Simulation summary

ThRuSi3 in I4mm, (100) surface
functional: DFT-r2SCAN
surface energy: 1.52 J/m2